Calculated properties

| compound | space group | case | measured | functional | remark | result |
|---|---|---|---|---|---|---|
| montroydite (mercury(II) oxide) | - | (010)-plane biaxial strain: -1.6% | - | r2SCAN+D3(BJ) | doubtful | hole effective mass mh* harmonically averaged over directions 1.163 m0 |
| tetragonal Sr₂CrTaO₆ | No. 124 | - | - | r2SCAN | not the ground state; doubtful | hole effective mass mh* harmonically averaged over directions 1.972 m0 |
| AlNF | C2/m | on the lattice of InNF | - | rVV10 | - | hole effective mass mh* harmonically averaged over directions 0.908 m0 |
| monoclinic MgZnSiO₄ | No. 8 | - | - | AM05 | - | hole effective mass mh* harmonically averaged over directions 1.692 m0 |
| tetragonal CsAgCdSe₂ | No. 119 | - | - | WC | - | hole effective mass mh* harmonically averaged over directions 0.440 m0; median photon energy of the optical transitions 4.545 eV |
| monoclinic C₄H₁₀Se | No. 4 | pressurized to 1 GPa | - | LDA | - | hole effective mass mh* harmonically averaged over directions 4.000 m0 |
| Ba2In3GaO8 | P3 | - | - | LDA+U | doubtful | hole effective mass mh* harmonically averaged over directions 0.953 m0 |
| rhombohedral KInI₃ | No. 146 | - | - | WC | - | hole effective mass mh* harmonically averaged over directions 0.801 m0 |
| C7H7ClO4 | P-1 | at 0.5 GPa | - | LDA | doubtful | hole effective mass mh* harmonically averaged over directions 4.582 m0 |
| monoclinic Na₂CdSiSeS₃ | No. 3 | - | - | PBEsol | - | hole effective mass mh* harmonically averaged over directions 0.940 m0; ΔE vs. Cm order -0.136 meV atom⁻¹ |
| trigonal HfP₂O₆F₂ | No. 164 | - | - | vdW-DF-C09 | doubtful | hole effective mass mh* harmonically averaged over directions 2.132 m0 |
| orthorhombic Na₂ZnBr₄ | No. 65 | - | - | r2SCAN | doubtful | hole effective mass mh* harmonically averaged over directions 1.215 m0 |
| SiCl2F3I | Cmce | at 1 GPa | - | N12 | - | hole effective mass mh* harmonically averaged over directions 1.329 m0 |
| ZnSe | P42/mnm | -0.75% biaxial strain in the (100) plane | unstrained ZnSe (F-43m): hole mass = 0.6 m_e (density-of-states) | PBEsol | - | hole effective mass mh* harmonically averaged over directions 0.295 m0; ΔE vs. the undeformed cell 0.553 meV atom⁻¹; mean in-plane normal stress in the tension-positive convention -0.387 GPa |
| orthorhombic Cs₂Li₂ZrSe₄ | No. 21 | - | - | r2SCAN | - | hole effective mass mh* harmonically averaged over directions 1.109 m0 |
| monoclinic C₄H₆N₆Se₃ | No. 15 | - | - | mBEEF | - | hole effective mass mh* harmonically averaged over directions 2.101 m0 |